Formula & System & Method & Wiberg bond index of the Ge–S bond to the leaving group & IAO net charge q(Ge) of the central atom [e] & IAO charge on the leaving S [e] & Forming-bond Ge–O Wiberg index \\
\hline
first Ge-S hydrolysis transition state (GeS$_{2}$ cluster model GeH$_{2}$(OH)-SGeH$_{3}$, aqueous) & 3 further explicit waters, in pure water, associative path; at this point: Ge-O forms and 3 H transfers & ωB97M-V/SMD//B3LYP-D4 & 0.47 & 1.01 & -0.68 & 0.52 \\